First-principles data

r²SCAN run on CdZnGeSe4 (I-4, #82), uniaxial strain ∥ [100]: +2.4%, transverse dimensions constant finished: strain energy per atom = 2.779 meV/atom, applied uniaxial stress (σ > 0 for tension) = 1.428 GPa
PET-OMat-S (machine-learned potential) run on wurtzite indium antimonide, under uniaxial strain of -0.75% in the [0001] direction finished: strain energy per atom = 0.477 meV/atom, applied uniaxial stress (σ > 0 for tension) = -0.561 GPa
N12-SX run on RuAl2 (Fddd), -3% biaxial strain in the (001) plane finished: strain energy per atom = 36.80 meV/atom, mean biaxial stress (tension positive) = -15.25 GPa
r2SCAN+SOC run on Ag2HgSnS4 (I-42m), -0.5% uniaxial strain along [001] finished: strain energy per atom = 0.052 meV/atom, applied uniaxial stress (σ > 0 for tension) = -0.135 GPa
optPBE-vdW run on ZnCd2C3N6 (C2/m, #12), +2% biaxial strain in (010), no Poisson relaxation finished: strain energy per atom = 7.685 meV/atom, mean biaxial stress (tension positive) = 4.764 GPa
r²SCAN run on Cs2KRbCa4Sb4 (I4mm, #107), under uniaxial strain of -0.5% in the [100] direction finished: strain energy per atom = 0.106 meV/atom, applied uniaxial stress (σ > 0 for tension) = -0.163 GPa
OFR2 run on InAl4PAs4 (R3m, #160), under uniaxial strain of -0.75% in the [0001] direction finished: strain energy per atom = 0.616 meV/atom, applied uniaxial stress (σ > 0 for tension) = -0.970 GPa
PBEsol run on Li7TaO6 (R3, #146), under uniaxial strain of -2.4% in the [0001] direction finished: strain energy per atom = 2.439 meV/atom, applied uniaxial stress (σ > 0 for tension) = -3.529 GPa
r2SCAN+D4 run on Mg2Hg2Se3Te (P3m1, #156), +2% biaxial strain in (0001), no Poisson relaxation finished: strain energy per atom = 7.454 meV/atom, mean biaxial stress (tension positive) = 1.980 GPa
PBEsol run on c-boron nitride, under uniaxial strain of +2.4% in the [001] direction finished: strain energy per atom = 7.172 meV/atom, applied uniaxial stress (σ > 0 for tension) = 17.47 GPa
SG4 run on BaMg2Cu2 (I4/mmm, #139), under uniaxial strain of -1.5% in the [001] direction (remark: doubtful) finished: strain energy per atom = 0.716 meV/atom
PET-OMAD-S (machine-learned potential) run on GaAl3SbAs3 (R3m, #160), uniaxial strain ∥ [1-100]: -3.6%, transverse dimensions constant finished: strain energy per atom = 11.13 meV/atom, applied uniaxial stress (σ > 0 for tension) = -4.179 GPa
PBEsol run on Cs2TiSe3 (Cmcm), +2% biaxial strain in the (010) plane, other dimensions held finished: strain energy per atom = 4.221 meV/atom, mean biaxial stress (tension positive) = 0.957 GPa
PBEsol run on zinc titanium nitride (ZnTiN2) (I-42d, #122), +4.5% biaxial strain in (001), no Poisson relaxation finished: strain energy per atom = 46.40 meV/atom, mean biaxial stress (tension positive) = 13.29 GPa
r2SCAN+D3(BJ) run on NaHClBr (Cm, #8), -0.75% equibiaxial strain in (100) finished: strain energy per atom = -0.030 meV/atom, mean biaxial stress (tension positive) = 0.039 GPa
PET-MAD-S 1.6 (machine-learned potential) run on K2HgSiSe4 (I-42m), +2.4% uniaxial strain along [001], other dimensions held finished: strain energy per atom = 3.617 meV/atom, applied uniaxial stress (σ > 0 for tension) = 1.741 GPa